Computed values

Formula, Space group, Case, Theory, Remark, Result
Co3Fe2, -, "(0001) thin film, about 8 Å thick ({111} on the underlying cubic axes), with Pd for the outermost Co", DFT-HSE06, -, calculated energy gap 0.0 eV
NiRuY2, "Fm-3m, cubic", "(110) surface plane, 4.7 Å film", DFT-r2SCAN, -, electronic density of states near the Fermi level (within about 0.2 eV) 0.762 states/eV per atom
Ni2TaTiSi2, "Amm2, orthorhombic", "neutral vacancy on the Si sublattice (VSi) (14-fold site), 24-atom cell", MS-B86bl, -, electronic density of states near the Fermi level (within about 0.4 eV) 0.641 states/eV per atom
Sc3P, Pnma, -, DFT-PBEsol, -, volume 20 Å^3/atom
GaRu3Ti2, "P4/mmm, tetragonal", "(101) surface plane, 11.5 Å film", PET-OMat-S (machine-learned potential), -, γ_surf 2.5 J m⁻²
ZnCu3, "C2/m, monoclinic", "neutral Cu on the Zn site (CuZn), 32-atom cell", DFT-HSE06, -, electronic density of states near the Fermi level (within about 0.4 eV) 0.207 states/eV per atom
SnCsFBr2, "P-1, triclinic", -, HISS, -, calculated widest DOS gap near the Fermi level EF 3.926 eV; calculated highest occupied to lowest unoccupied eigenvalue gap 3.926 eV
SnCdP2 chalcopyrite, -, "Ni on the Sn site (NiSn), 1 in 8", DFT-PBEsol, -, energy of substitution 1.2 eV
ZrTaCSn, "P-3m1, trigonal", "(11-20) surface plane, 8.2 Å film", DFT-HSE06, doubtful: it includes the strain energy of another functional's geometry, γ_surf 2.1 J m⁻²
Al3GaInAs5, "Cm, monoclinic", -, PET-OMAD-S (machine-learned potential), -, Debye temperature ΘD from the average sound velocity 313.6 K
Al5Ga3N4P4, "Pm, monoclinic", -, DFT-r2SCAN, -, a 6.151 Å; lattice constant b 3.483 Å; c-axis lattice parameter 11.36 Å
CuNa2CsO2, "Fmmm, orthorhombic", -, PBEsol+U, -, volume 17 Å^3/atom
Ba3PAs, "Cmmm, orthorhombic", "Sn on the As site (SnAs) (4-fold site), 1 in 6", r2SCAN+D3(BJ)-ATM, -, energy of substitution 1.7 eV
Tl3SeF, "P2_1/m, monoclinic", -, HSEsol, -, calculated energy gap 0.7 eV
Ir3InAl2, P4/mmm, "Ga substituting for In, 1 in 4", DFT-HSE06, -, electronic density of states near the Fermi level (within about 0.4 eV) 0.176 states/eV per atom
Zn2NiRh, "Fm-3m, cubic", "(110) surface plane, 8.2 Å film", r2SCAN+rVV10, doubtful: it includes the strain energy of another functional's geometry, γ_surf 2.1 J m⁻²
TiSiC2, "P-4m2, tetragonal", "neutral vacancy on the C sublattice (VC) (next to 2 Si and 2 Ti), 32-atom cell", CAM-B3LYP, doubtful, calculated widest DOS gap near the Fermi level EF 0.739 eV; total magnetization of the cell 0.000 μB
CoNiCu, P4/nmm, "(100) surface, 3.7 Å film", SCAN+rVV10, -, E_vac − EF 4.4 eV
Cu5Sb, "C2/m, monoclinic", "(010) surface plane, 5.6 Å film", DFT (LDA), -, γ_surf 1.6 J m⁻²
SrAu6Ge, R-3m, "(10-10) surface, 9.9 Å film", WC, doubtful: it includes the strain energy of another functional's geometry, γ_surf 0.7 J m⁻²
LiNa3B4C4, "P-6m2, hexagonal", -, WC, doubtful: it includes the strain energy of another functional's geometry, alloy formation enthalpy from the P-6m2 parent compounds NaBC and LiBC 19.36 meV per atom
Co2ZnSi, Cmmm, -, HSE12, -, volume 11 Å^3/atom
Mg2SeI2, P-3m1, "sheet, 3 layers", HISS+SOC, -, E_vac − E_VBM 6.7 eV
CuYSe2, "P2_1/c, monoclinic", "Sc on the Y site (ScY), 1 in 8", HISS, -, calculated widest DOS gap near the Fermi level EF 2.253 eV; calculated highest occupied to lowest unoccupied eigenvalue gap 2.253 eV